Calculated properties

Co2AuSn2 in P3m1, at 3 GPa | r2SCAN (remark: without LO-TO splitting) | highest-frequency Γ mode without LO–TO splitting 233 1/cm
Sn2S3Se in P-3m1 | r2SCAN+D3(BJ) (remark: without LO-TO splitting) | highest-frequency Γ mode without LO–TO splitting 331 1/cm